Simulation summary

Task: estimate the DFT-r2SCAN result for monoclinic Ag<sub>2</sub>HgGeS<sub>3</sub>Te(010) (Cm) (8.0 Å film).
Answer: VBM depth below vacuum 6.1 eV

Task: estimate the DFT-r2SCAN result for tetragonal Li<sub>2</sub>BrI(110) (I-42d) (6.4 Å film).
Answer: VBM depth below vacuum 6.8 eV

Q: What does DFT (LDA) give for a sheet of ZrS2I2?
A: The VBM depth below vacuum is 6.3 eV.

Q: What does HISS give for orthorhombic CuPtBiS<sub>3</sub>(001) (P2<sub>1</sub>2<sub>1</sub>2<sub>1</sub>) (18.7 Å film)?
A: The VBM depth below vacuum is 5.9 eV.